Computed values

## Cs3Au2Br [P4/mmm, No. 123]
r2SCAN results
⟨V_Bader⟩(Cs): 36.7 Å3
⟨V_Bader⟩(Au): 43.0 Å3
⟨V_Bader⟩(Br): 41.8 Å3

## Sm3Co11B4 [P6/mmm, No. 191]
r2SCAN results
average volume per atom: 12.0 Å³ per atom